Calculated properties

Q: What does DFT-r2SCAN give for an O atom (bonded to 3 In and 1 Ga; 3.96 Å from the defect) at interstitial H (charge +1; as a hydroxyl; nearest metals In at 2.3 Å, In at 2.6 Å, In at 2.7 Å, In at 2.7 Å and Ga at 3.0 Å) in amorphous In-Ga-Zn-O (In:Ga:Zn = 2:2:1) (remark: not checked against measurements; a learned potential made the glass; includes a lasting rearrangement of the glass; without the cell's charged background, about 0.2 eV higher per unit of positive charge; with the core hole its sign may differ)?
A: The initial-state O 1s binding-energy shift (relative to its element's mean in the defect-free film) is -0.49 eV and the initial-state O 1s binding-energy shift (relative to the same atom without the defect) is 0.04 eV.

Q: What does DFT-r2SCAN give for an O atom (bonded to 2 Ga and 2 Zn; 3.45 Å from the defect) at interstitial H (charge +1; as a hydroxyl; nearest metals In at 2.5 Å, Zn at 2.5 Å, Zn at 2.7 Å, Zn at 2.7 Å and In at 2.7 Å) in a-InGaZnO4 (cooling rate 270 K/ps) (remark: not checked against measurements; a learned potential made the glass; without the cell's charged background, about 0.2 eV higher per unit of positive charge; with the core hole its sign may differ)?
A: The initial-state O 1s binding-energy shift (relative to its element's mean in the defect-free film) is 0.49 eV and the initial-state O 1s binding-energy shift (relative to the same atom without the defect) is 0.10 eV.